* fluorinated (110) surface of rutile SnO2 bearing 9.3 F atoms per nm², reaction Sn* + 4 F* + 4 H2(g) → Sn vacancy + SnH4(g) + 4 HF(g) at a top Sn atom (originally bonded to 5 O and 1 F), 1.29 nm² cell: RPBE//r²SCAN+rVV10 (remark: r2SCAN+rVV10 missed its lab check on which materials etch; sensitive to the slab's thickness; the last uptake includes an O atom's return to its site) overall reaction energy per atom removed 3.87 eV
* wurtzite AlN in P63mc, B on Al's site next to a vacancy of N, charge +2, Cs symmetry, local vibrational mode: the highest of 2: r2SCAN harmonic wavenumber 961 cm-1, harmonic wavenumber (¹⁰B in place of ¹¹B at the defect's B) 989 cm-1
* non-crystalline Ga-Zn oxide of metal composition Ga:Zn = 1:2, O atom (neighbours Zn at 1.95 Å (which has 3 O), Zn at 1.99 Å (4 O), Ga at 2.06 Å (5 O), Zn at 2.11 Å (5 O); 2.63 Å from the defect) at an O vacancy (charge +2; the missing O was bonded to 4 Zn; nearest metals Zn at 2.2 Å, Zn at 2.6 Å, Zn at 2.8 Å, Ga at 3.1 Å and Zn at 3.3 Å): r²SCAN with half a core hole (remark: such values missed their lab check; a learned potential made the glass; includes a lasting rearrangement of the glass) shift of the onset of the O K-edge absorption (relative to the same atom without the defect) -0.30 eV, shift of the centroid of the O K-edge absorption (relative to the same atom without the defect) -0.27 eV
* non-crystalline In-Zn oxide of metal composition In:Zn = 5:1, O atom (bonded to 3 In and 1 Zn at 1.94 to 2.42 Å), defect-free, quenched sample 3: LAK on r²SCAN geometries (remark: such values missed their lab check; a learned potential made the glass) quadrupole coupling C_Q of ¹⁷O -1.46 MHz
* fragmentation of adsorbed SiH3N(CH3)2 into adsorbed SiH2N(CH3)2 and one hydrogen adatom on the Si-terminated (111) face of C54 TiSi2 precovered with chlorine at an areal density of 10.3 atoms/nm², 1.36 nm² cell: harmonic transition-state theory on optB88-vdW//rev-vdW-DF2 (remark: the same calculation in rev-vdW-DF2 missed its lab check on clean surfaces' barriers; the surface itself rearranges; the layer rearranges into a lower form than its reference; it may split as it lands; the layer has a lower arrangement that the search missed; counts from the reactant's rearranged layer; the top may be too high, as its layer is in a higher form than the reactant's; may include a further rebuilding of the surface; may be too fast, as any rise to the separated fragments isn't counted) log10 of the forward rate constant in s⁻¹ (200 °C) -5.3, log10 of the forward rate constant in s⁻¹ (300 °C) -2.1, log10 of the forward rate constant in s⁻¹ (400 °C) 0.1
* amorphous indium gallium zinc oxide with an atomic ratio of In:Ga:Zn = 2:3:1, O atom (bonded to 2 In and 1 Ga; 2.66 Å from the defect) at interstitial H (charge -1; as a hydroxyl; nearest metals Zn at 2.4 Å, Ga at 2.6 Å, In at 2.7 Å, In at 2.8 Å and Ga at 3.0 Å): r2SCAN (remark: not checked against measurements; a learned potential made the glass; it may ionize in a larger cell; metals trap two of the electrons, and in HSE06 such forms are almost never as stable as charge +1; without the cell's charged background, about 0.2 eV higher per unit of positive charge; with the core hole its sign may differ) initial-state O 1s binding-energy shift (relative to its element's mean in the defect-free film) -0.45 eV, initial-state O 1s binding-energy shift (relative to the same atom without the defect) -0.87 eV
* single F adatom on the Zn(0001) surface: r²SCAN+rVV10 (remark: this method missed its lab check on barriers) hopping diffusion barrier in the easiest direction 0.068 eV
* non-crystalline In-Zn oxide of metal composition In:Zn = 2:1, Zn atom (neighbours O at 1.92, 1.93, 1.93 and 2.25 Å; nearest metal In at 3.23 Å; 2.86 Å from the defect) at interstitial H (charge +1; as a hydroxyl; nearest metals In at 2.5 Å, In at 2.6 Å, Zn at 2.7 Å, In at 2.8 Å and Zn at 2.9 Å): r²SCAN ΔSCF (remark: not checked against measurements; a learned potential made the glass; without the cell's charged background, about 0.2 eV higher per unit of positive charge) core-level Zn 2p binding-energy shift (relative to its element's mean in the defect-free film) 0.12 eV
* abstraction reaction H + Cu(Me-amd) → H2 + Cu(CH3NC(CH3)NCH2) (gas phase), Me-amd: N,N'-dimethylacetamidinate: ωB97X-D3(BJ) Hirshfeld charge on the Cu in the first product 0.34 e, H-H distance (new bond in the second product) 0.76 Å, H-H Mayer bond order (new bond in the second product) 1.00
* PtAl2 in Fm-3m, Cl trapped at a vacancy of Pt, Cl next to 8 Al: r2SCAN (remark: not checked against measurements; the lowest interstitial has a host atom off its site, which may take a high barrier to reach; in the undisturbed crystal it would dissolve less, bind to vacancies much more strongly and perhaps move faster) binding energy of interstitial Cl to the vacancy (positive if they attract, without zero-point energy) 2.20 eV, binding energy of interstitial Cl to the vacancy (positive if they attract, with zero-point energy) 2.20 eV
* amorphous In-Ga-Zn oxide (In:Ga:Zn = 5:1:3), Zn atom (bonded to 5 O at 1.92 to 2.35 Å), defect-free, quenched sample 5: LAK on r²SCAN geometries (remark: such values missed their lab check; a learned potential made the glass) quadrupole coupling C_Q of ⁶⁷Zn -17.7 MHz
* amorphous SiCN:H dielectric whose H atomic fraction is 21% (represented by Si46N32C26H28), reaction Si-N + HCl → Si-Cl + H-N of one molecule with one Si-N bond, at one 1.79 Å bond picked for a low product, with the attacked Si bonded to 1 H and 3 N, and the leaving N to 3 Si at angles of 89° and 120° to the bond, in the product: r²SCAN+rVV10 (remark: the glass is a bond-switching model) distance from the attacked Si to the leaving N 3.65 Å, distance from the attacked Si to the molecule's Cl 2.07 Å, distance from the molecule's Cl to the transferred H 4.17 Å, distance from the leaving N to the transferred H 1.03 Å